[PBE+D3(BJ)] monoclinic PtSSe [C2/m]: a = 11.54 Å, b-axis length = 3.667 Å, lattice parameter c = 6.344 Å
[HSE06@PBE] BiSb3Se2Te4 [Cm] (remark: doubtful: the gap is so narrow that the bands may be crossed or inverted): theoretical minimum direct energy gap = 0.074 eV